LaZrPd$_{2}$Sb$_{2}$ (space group P-3m1); PET-OMat-S (machine-learned potential); average volume per atom 23 Å^3/atom